At the r²SCAN+rVV10 level, LaZnAl (#74) shows a principal component of the electric field gradient at the aluminum nucleus of 2.01 10²¹ V/m², an asymmetry parameter of the electric field gradient at the aluminum site of 0.22 and a highest nuclear quadrupole resonance frequency of ²⁷Al of 2.11 MHz. At the DFT (PBE) level, CaAu2Al (#194) (element: Al) shows a principal component of the electric field gradient at the aluminum nucleus of 3.32 10²¹ V/m², an asymmetry parameter of the electric field gradient at the aluminum site of 0.00, a ²⁷Al QCC of 11.76 MHz and a highest nuclear quadrupole resonance frequency of ²⁷Al of 3.53 MHz. According to r²SCAN+rVV10, Ir2AlSi2 (#164) has a principal component of the electric field gradient at the aluminum nucleus of 3.81 10²¹ V/m², an asymmetry parameter of the electric field gradient at the aluminum site of 0.00, a highest nuclear quadrupole resonance frequency of ²⁷Al of 4.05 MHz and a ²⁷Al QCC of 13.51 MHz. According to r²SCAN+rVV10, AuAl (#62) has a principal component of the electric field gradient at the aluminum nucleus of -1.10 10²¹ V/m², an asymmetry parameter of the electric field gradient at the aluminum site of 0.55 and a highest nuclear quadrupole resonance frequency of ²⁷Al of 1.11 MHz.